r2SCAN+rVV10 gives a gain peak (mostly the antisymmetric C-H stretch of CH3 bonded to Si) in the infrared difference spectrum (after less before, reacting groups only, field normal to the surface, 20 cm-1 line width) of the step O-H* + SiMe3(OMe) → O-SiMe2(OMe)* + CH4 on SiO₂(101) (α-cristobalite, 4.9 single silanols/nm²) (computational cell 1.6 nm² in area) (remark: such values missed their lab check in r2SCAN+rVV10; the product may have lower forms) a harmonic wavenumber of 3104 cm-1.